DFT results

Task: estimate the DFT-PBEsol result for Na4Ba2SrCaBi4 in C2/m.
Answer: K0 27 GPa